First-principles data

Ti$_2$Nb$_4$Ni$_9$ (space group Cm, monoclinic) by r²SCAN => cell volume per atom 13.1 Å³/atom
Ta$_2$WC$_3$ (space group I4/mmm, tetragonal) by r2SCAN+rVV10 => cell volume per atom 10.8 Å³/atom
Cs$_4$Au$_4$I$_3$Br$_9$ (space group Amm2, orthorhombic) by PBEsol => cell volume per atom 34.8 Å³/atom
Cs2As3 (space group Fmmm) by PET-OMat-S (machine-learned potential) => cell volume per atom 42.2 Å³/atom
BaAu$_3$Tl$_3$ (space group Pmmn, orthorhombic) by SevenNet-l3i5 (machine-learned potential) => cell volume per atom 28.2 Å³/atom
Ta$_2$Mo$_4$BC$_3$ (space group Amm2, orthorhombic) by r²SCAN => cell volume per atom 11.5 Å³/atom
Ti$_3$Ru$_2$Cu (space group P4/mmm, tetragonal) by PBEsol => cell volume per atom 14.1 Å³/atom
Sr$_2$BaCd$_3$Pb$_2$Te$_8$ (space group C2/m, monoclinic) by r²SCAN => cell volume per atom 34.3 Å³/atom